Computed values

Crystal & Case & Theory & Remark & Energy change of the surface reaction, each species adsorbed on its own [eV] \\
\hline
reaction Ru(dmbd)(CO)* → Ru(CO)* + dmbd* on Ru(10-11) & dmbd: 2,3-dimethylbutadiene & RPBE//rev-vdW-DF2 & this method puts whole depositions too far uphill & -0.09 \\
the reaction MoOCl3* + SiH3* → MoOCl2* + SiH3Cl* on Mo(110) & - & rev-vdW-DF2 & this method puts whole depositions too far uphill & 0.63 \\